Calculated properties

cubic GaP(100) deposited on cubic CuCl(100), lattice match 2
functional: r²SCAN+rVV10 with dielectric-dependent hybrid r²SCAN band edges
remark: not checked against measurements
hole barrier from GaP into CuCl: 0.09 eV

R-3m KLaO2(0001) on R3m Sb2TeSe2(0001)
functional: r²SCAN+rVV10 with HSE06 band edges
remark: this method missed its lab check
hole barrier from KLaO2 into Sb2TeSe2: 0.24 eV

monoclinic BiSe2(100) deposited on tetragonal BaTiO3(100)
functional: r²SCAN+rVV10 with HSE06 band edges
hole barrier from BiSe2 into BaTiO3: 2.44 eV
electron barrier from BaTiO3 into BiSe2: -0.14 eV

R-3 ZnSnF6(01-12) on Pbca ZnAs(001)
functional: r²SCAN+rVV10 with HSE06 band edges
hole barrier from ZnSnF6 into ZnAs: -5.79 eV
electron barrier from ZnAs into ZnSnF6: -0.38 eV

orthorhombic CaTiO3(001) deposited on cubic CdTe(110)
functional: r²SCAN+rVV10 with HSE06 band edges
hole barrier from CaTiO3 into CdTe: -2.53 eV
electron barrier from CdTe into CaTiO3: 0.11 eV

orthorhombic GeAsSe(001) deposited on SiO2(110) [I-42d]
functional: r²SCAN+rVV10 with HSE06 band edges
hole barrier from GeAsSe into SiO2: 3.82 eV
electron barrier from SiO2 into GeAsSe: -1.80 eV

orthorhombic Zn2SnO4(100) [spinel (110)] deposited on orthorhombic BaAu2P4(001)
functional: r²SCAN+rVV10 with HSE06 band edges
hole barrier from Zn2SnO4 into BaAu2P4: -2.46 eV
electron barrier from BaAu2P4 into Zn2SnO4: -0.40 eV

rhombohedral GeTe(11-20) deposited on tetragonal Cu2HgGeS4(110)
functional: r²SCAN+rVV10 with HSE06 band edges
remark: this method missed its lab check
hole barrier from GeTe into Cu2HgGeS4: 0.43 eV
electron barrier from Cu2HgGeS4 into GeTe: -0.07 eV

orthorhombic GeS(100) deposited on orthorhombic MgB4(100)
functional: r²SCAN+rVV10 with HSE06 band edges
hole barrier from GeS into MgB4: -1.29 eV
electron barrier from MgB4 into GeS: -0.26 eV

tetragonal CuAlSe2(101) deposited on tetragonal ZnSnP2(101), lattice match 2
functional: HSE06 hybrid DFT
remark: this method missed its lab check
hole barrier from CuAlSe2 into ZnSnP2: -0.37 eV
electron barrier from ZnSnP2 into CuAlSe2: 0.21 eV

R3m RbIO3(11-20) on I-42d CdSnAs2(101)
functional: r²SCAN+rVV10 with HSE06 band edges
hole barrier from RbIO3 into CdSnAs2: -2.41 eV
electron barrier from CdSnAs2 into RbIO3: 1.00 eV

P4/nmm BaZrN2(001) on Pbca ZnSb(010)
functional: r²SCAN+rVV10 with HSE06 band edges
hole barrier from BaZrN2 into ZnSb: 0.11 eV
electron barrier from ZnSb into BaZrN2: 1.52 eV

I-42d CdGeAs2(101) on I-42d AgGaSe2(101), fit 2
functional: HSE06 hybrid DFT
remark: this method missed its lab check
hole barrier from CdGeAs2 into AgGaSe2: 0.43 eV

cubic ZnSe(100) deposited on cubic C(100)
functional: r²SCAN+rVV10 with HSE06 band edges
hole barrier from ZnSe into C: 0.08 eV
electron barrier from C into ZnSe: -2.89 eV

I-42d ZnSnAs2(100) on F-43m InAs(100), fit 3
functional: r²SCAN+rVV10 with dielectric-dependent hybrid r²SCAN band edges
remark: not checked against measurements
hole barrier from ZnSnAs2 into InAs: 0.13 eV
electron barrier from InAs into ZnSnAs2: 0.46 eV

rock-salt MgO(100) deposited on pyrite-type PtAs2(100)
functional: r²SCAN+rVV10 with HSE06 band edges
hole barrier from MgO into PtAs2: -1.15 eV
electron barrier from PtAs2 into MgO: 4.91 eV

tetragonal ZnSnP2(100) deposited on tetragonal AlInAs2(001) [zincblende (100)], lattice match 3
functional: r²SCAN+rVV10
remark: not checked against measurements
hole barrier from ZnSnP2 into AlInAs2: 0.00 eV
electron barrier from AlInAs2 into ZnSnP2: 0.16 eV

rhombohedral NaHoS2(10-14) deposited on cubic Si(100)
functional: r²SCAN+rVV10 with HSE06 band edges
remark: 4f levels left out
hole barrier from NaHoS2 into Si: -1.47 eV
electron barrier from Si into NaHoS2: 0.53 eV

orthorhombic Na2PtO2(001) deposited on skutterudite IrSb3(110)
functional: r²SCAN+rVV10 with HSE06 band edges
hole barrier from Na2PtO2 into IrSb3: -1.10 eV
electron barrier from IrSb3 into Na2PtO2: 1.23 eV

chalcopyrite MgGeAs2(001) deposited on tetragonal AlInAs2(001) [zincblende (100)]
functional: r²SCAN+rVV10
remark: not checked against measurements
hole barrier from MgGeAs2 into AlInAs2: 0.01 eV
electron barrier from AlInAs2 into MgGeAs2: 0.09 eV

perovskite KMgH3(100) deposited on orthorhombic LaYO3(100)
functional: r²SCAN+rVV10 with HSE06 band edges
hole barrier from KMgH3 into LaYO3: 1.18 eV
electron barrier from LaYO3 into KMgH3: -1.49 eV

rhombohedral Bi2Te2Se(0001) deposited on hexagonal MoTe2(0001)
functional: r²SCAN+rVV10 with HSE06 band edges
remark: this method missed its lab check
hole barrier from Bi2Te2Se into MoTe2: -0.09 eV
electron barrier from MoTe2 into Bi2Te2Se: -1.05 eV

tetragonal BaTe2(101) deposited on tetragonal BaWO4(001)
functional: r²SCAN+rVV10 with HSE06 band edges
hole barrier from BaTe2 into BaWO4: 3.95 eV
electron barrier from BaWO4 into BaTe2: -1.21 eV

orthorhombic FeSe2(010) deposited on rhombohedral ZnCO3(10-14)
functional: r²SCAN+rVV10 with HSE06 band edges
hole barrier from FeSe2 into ZnCO3: 2.83 eV
electron barrier from ZnCO3 into FeSe2: -1.46 eV